Computed values

Calculations on Al35GeAs36 in P-3m1 with DFT-r2SCAN yield an E_form of -0.29 eV per atom.
Calculations on FeCoAl in P3m1 with DFT-r2SCAN yield an E_form of -0.29 eV per atom.